Crystal & Symmetry & Theory & Absorptive part ε$_{2}$ of the interband dielectric function averaged from 800 to 2500 nm \\
\hline
Ag$_{3}$Pd$_{4}$Sc & I4/mmm & r²SCAN & 40 \\
Ru$_{4}$Y$_{2}$Ge$_{3}$P & P4mm & r²SCAN & 20 \\
Y2MgGeC & P4/mmm & r²SCAN & 16 \\
RhYGe & P$\bar{6}$2m & r²SCAN & 25 \\
Co$_{3}$W & I4/mmm & r²SCAN & 40 \\
Ni$_{4}$Hf$_{3}$P$_{4}$ & Immm & r²SCAN & 35 \\
Ir$_{3}$NiZr$_{2}$Si$_{4}$ & P$\bar{4}$m2 & r²SCAN & 33 \\
AuGe$_{2}$ & Pnnm & r²SCAN & 23 \\
Zn$_{3}$Au$_{4}$ & R$\bar{3}$m & r²SCAN & 45 \\
Ta3B2As & P63/mmc & r²SCAN & 39 \\
Sc2AuAlC & P4/mmm & r²SCAN & 27 \\
Al$_{3}$Ni$_{2}$U & P6/mmm & r²SCAN & 39 \\
hcp Sc & P63/mmc & r²SCAN & 24 \\
Ga$_{3}$IrSc$_{3}$Ge$_{2}$ & P$\bar{6}$2m & r²SCAN & 13 \\
Ga$_{2}$RhZr$_{6}$ & P$\bar{6}$2m & r²SCAN & 32 \\
Ti4Ir3Pd & Pmma & r²SCAN & 44 \\
Rh2GeSb & Pmn21 & r²SCAN & 14 \\
Pd$_{5}$Sc & Cmmm & r²SCAN & 38 \\
Pa2H2SeS & P-3m1 & r²SCAN & 25 \\
Pa2CH2 & P-3m1 & r²SCAN & 27 \\
Al$_{4}$Th$_{8}$H$_{11}$ & P$\bar{4}$2m & r²SCAN & 42 \\
PdNiSc$_{2}$ & P4/mmm & r²SCAN & 15 \\
Pd$_{6}$La$_{2}$SiB & R$\bar{3}$m & r²SCAN & 31 \\
GaCrIr$_{2}$ & P4/mmm & r²SCAN & 42 \\